crystal  space group  system  theory  result
MgHgTeSe  Cm  -  HSE  calculated band-gap energy 1.3 eV
K2TlInCl8  I-4  at 1 GPa  TASK  calculated direct band gap 3.603 eV
Mg4RhAg  P4/mmm  -  WC  softest optical mode frequency at q = 0 (negative if unstable) 66.36 cm^-1
Sc6AlGaN2  Fm-3m  -  HISS+SOC  density of states within about 0.4 eV of the Fermi energy 0.369 states/eV per atom; energy relative to the composition-weighted average of Sc3GaN and Sc3AlN in their Pm-3m forms 0.536 meV atom⁻¹
Zn4SSeTe2  R3m  -  AM05  CBM effective mass 0.10 m_0
Fe7Al2  P-3m1  +3.6% (0001) biaxial strain  HSE12s  V/N 14 Å^3/atom
MgNi2O3  C2/m  -  optPBE-vdW  net magnetization 0.0 Bohr magnetons per atom
GaAlP2  P-4m2  under uniaxial strain of -1.5% in the [100] direction  GGA-PBEsol  V/N 20 Å^3/atom
Ta3Pd  Cmmm  -  HSEsol  density of states within about 0.2 eV of the Fermi energy 0.775 states/eV per atom; average Fermi velocity 4.434 10⁵ m/s; G_Hill 55.34 GPa; Young's modulus (Voigt–Reuss–Hill average) 153.2 GPa; ν_VRH 0.384; isotropic aggregate VP 4.273 km s⁻¹
WSiC2  Pmn21  -  r²SCAN  E_form 0.3 eV/atom
CdMgSSe  R3m  +1.5% biaxial strain in the (0001) plane  r²SCAN  static εr 8
Pd3HfSe5  R3  -  r²SCAN  bulk modulus K 84 GPa